{"compound": "α-quartz SiO2(0001) with 9.7 geminal silanols per nm²", "system": "band of the O-H stretch of hydrogen-bonded OH bonded to Si (the higher in wavenumber of 2 such; 2 modes per cell) at the reacting site before the step O-H* + HfCl4 → O-HfCl3* + HCl, 1.4 nm² cell", "method": "rev-vdW-DF2", "average interatomic distance in the bonds that stretch [Å]": 0.988}